First-principles data

| Crystal | Symmetry | Method | Result |
|---|---|---|---|
| Sr2Au(PO4)2 | C2/m | r²SCAN | largest atomic moment 0.48 μB; magnetisation 0.00 T; lead of parallel spins over the best other order -47 meV per magnetic atom |
| K1 O6 Os2 | C2/m, No. 12 | GGA-PBE | density 6.27 g/cm³; energy above competing phases 150 meV/atom; cohesive energy 5.12 eV/atom |